Calculated properties

Formula  System  Functional  Remark  Result
amorphous Si3N4 with 4.3 NH2 and 4.3 NH per nm², carrying the product of Ru(tmm)(CO)3 → Ru(tmm)(CO)2* + CO  H2 adsorbed, A = 1.16 nm², P = 10 Pa  transition-state theory on optB88-vdW//r2SCAN+rVV10  not checked against measurements; one patch of a glass that a learned potential made; the slab has a lower form  log10 of the equilibrium fractional coverage by the intact molecule, ignoring reactions (250 °C) -7.6
wurtzite GaN alloyed with Mg and Zr at 8.33% and 8.33% of the cation sites, respectively  (0001) thin film under 0% biaxial strain, one quasirandom Ga40Mg4Zr4N48 supercell  DFT (LDA)  not checked against measurements  lattice constant a 3.207 Å; lattice constant c 5.155 Å
CH2Cl⁻ formation through loss of neutral CH3 in DEA to gaseous C2H5Cl  parent molecule: chloroethane  CCSD(T)//ωB97X-D3(BJ)  not checked against measurements  thermochemical threshold energy at 0 K 3.10 eV
amorphous In-Ga-Zn oxide (In:Ga:Zn = 2:1:1)  O atom (bonded to 1 In, 1 Ga and 1 Zn; 3.07 Å from the defect) at an O vacancy (charge +2; the missing O was bonded to 1 In and 2 Ga; nearest metals Ga at 2.3 Å, In at 2.5 Å, Ga at 2.6 Å, In at 3.1 Å and In at 3.6 Å)  DFT-r2SCAN  such values missed their lab check; a learned potential made the glass  quadrupole coupling C_Q of ¹⁷O 5.38 MHz; field-gradient asymmetry η 0.34